Computed values

compound & symmetry & case & theory & remark & energy difference ΔE with respect to the R-3c phase [meV atom⁻¹] \\
\hline
CaIrO3-type gallium oxide & Cmcm, no. 63 & - & DFT-r2SCAN & doubtful: it includes the strain energy of another functional's geometry & 262.9 \\
scandium aluminate (ScAlO3) & C2/c, no. 15 & - & MACE-MPA-0 (machine-learned potential) & - & -0.15 \\
LuAP (LuAlO3) & R3c, no. 161 & - & DFT-PBE & - & -12.21 \\
LiNbO3 & C2/m & - & RPBE & doubtful: it includes the strain energy of another functional's geometry & -4.17 \\
cubic LaAlO3 & Pm-3m & - & SCAN & doubtful: it includes the strain energy of another functional's geometry & 3.82 \\
YScO3 & I4/mcm & - & MACE-MPA-0 (machine-learned potential) & - & 101.9 \\
NbCuO3 & R3c, no. 161 & - & PBE+D2 & doubtful: it includes the strain energy of another functional's geometry & 0.42 \\
cubic perovskite lanthanum gallate & - & - & DFT (LDA) & doubtful: it includes the strain energy of another functional's geometry & 41.31 \\
indium fluoride (InF3) & R-3c, no. 167 & initial space group R32 & DFT-HSE06 & doubtful: it includes the strain energy of another functional's geometry & 0.15 \\
scandium oxide (Sc2O3) & R-3, no. 148 & - & DFT-PBE & doubtful: it includes the strain energy of another functional's geometry & 47.44 \\
aluminum chloride (AlCl3) & Pm-3m, no. 221 & - & vdW-DF-cx & - & 258.7 \\
sodium bismuthate (NaBiO3) & C2/m, no. 12 & - & LAK & doubtful: it includes the strain energy of another functional's geometry & -8.93 \\
alumina (Al2O3) & R3m, no. 160 & - & PBE+D3(BJ) & - & 107.2 \\
indium oxide (In2O3) & R3m, no. 160 & - & PBE+D3 & - & 71.24 \\
Zr3O & P6_322, no. 182 & - & DFT (LDA) & doubtful: it includes the strain energy of another functional's geometry & 5.16 \\
lanthanum ferrite (LaFeO3) & R-3c, no. 167 & starting from the R3c structure & revPBE & doubtful: it includes the strain energy of another functional's geometry & -0.26 \\
yttrium orthoaluminate (YAlO3) & R-3c, no. 167 & starting from the R3c structure & optB88-vdW & - & 0.00 \\
KBe2BO3F2 & R32 & started as C2 & SevenNet-0 (machine-learned potential) & - & 0.02 \\